DFT results

Calculations on Ca6S5Se (C2/m) with r²SCAN yield a mean Bader basin volume (Ca) of 13.4 Å³, a mean Bader basin volume (Se) of 36.3 Å³ and a mean Bader basin volume (S) of 33.3 Å³.